First-principles data

Crystal & Case & Functional & Remark & Bader charge on the reacting Si atom in the transition state [e] & Bader charge on the reacting H atom in the transition state [e] \\
\hline
amorphous SiO$_{2}$ with a methylated surface, used as a model of SiOCH, having 2.8 Si-CH$_{3}$ and 1.4 OH per square nanometer & reaction Hthd → thd* + H* (by O-H scission, opening one of the surface's Si-O bonds; Hthd = 2,2,6,6-tetramethyl-3,5-heptanedione (enol)), 1.45 nm² supercell & r2SCAN+rVV10 & one patch of a glass that a learned potential made; the slab may have a lower form & 3.36 & 0.62 \\